Computed values

Crystal & System & Method & Remark & Solution energy (taking up bixbyite Lu2O3 and giving off monoclinic HfO2) [eV per Lu] & Change on doping in the vacuum-level step (face near the dopants minus far face) [eV] \\
\hline
slab model of the tetragonal HfO2 (101) surface (P42/nmc, free-standing, 6 cation layers) & indexed with a = 3.6 Å, b = 3.6 Å, c = 5.2 Å, no adsorbates, Lu-doped in the first cation layer, 2 Lu on Hf sites and 1 O vacancy per 45 Å² cell & LDA on r²SCAN+rVV10 geometries & not checked against measurements; the doped film is only metastable & -0.459 & 0.02 \\